{"compound": "Ga3Al3P2Sb4", "space_group": "P3m1", "system": "+1.5% uniaxial strain along [11-20]", "method": "HSE06 hybrid DFT", "theoretical lowest direct bandgap [eV]": 0.153}
{"compound": "SrLa2Se2F4", "space_group": "I4/mmm, no. 139", "method": "GW (G0W0 from HSE06)", "theoretical lowest direct bandgap [eV]": 3.139}
{"compound": "LaH2Br", "space_group": "R-3m, no. 166", "method": "rev-vdW-DF2", "theoretical lowest direct bandgap [eV]": 2.795}
{"compound": "ScGaN2", "space_group": "R-3m, no. 166", "system": "at 2.5 gigapascals", "method": "HSE06 hybrid DFT", "theoretical lowest direct bandgap [eV]": 4.234}